Simulation summary

Calculations on perovskite-type KTaO$_3$ ((001) film at +1% biaxial strain, space group Amm2, pseudocubic axes a ≤ b) with r²SCAN+rVV10 (remark: not checked against measurements) yield a mean polar off-centring of tantalum along the a axis of 0.057 angstrom, an average Ta polar off-centering along b of 0.057 angstrom and a c component of the average Ta polar displacement of 0.000 angstrom.